We ran ωB97M-V//ωB97X-D3(BJ) on gaseous OsF2 (name: osmium difluoride) and found that its contribution of osmium 6s atomic orbitals to the molecular orbital holding the excess electron in the relaxed anion is 65 %, its contribution of osmium 5d atomic orbitals to the molecular orbital holding the excess electron in the relaxed anion is 33 % and its root-mean-square radius of the excess electron's orbital at the optimized anion geometry is 1.7 Å.
When an O atom (bonded to 1 In, 2 Ga and 1 Zn; 2.98 Å from the defect) at interstitial H (charge -1; as H on metal; nearest metals Zn at 1.6 Å, Zn at 2.0 Å, Ga at 2.5 Å, In at 3.2 Å and In at 3.2 Å) in a-In–Ga–Zn–O with cation ratio In:Ga:Zn = 4:2:3 is calculated with r2SCAN (remark: such values missed their lab check; a learned potential made the glass; usually not the lowest form at this charge), the ¹⁷O quadrupole coupling C_Q (eQV_zz/h) is 3.02 MHz and the EFG asymmetry parameter η is 0.66.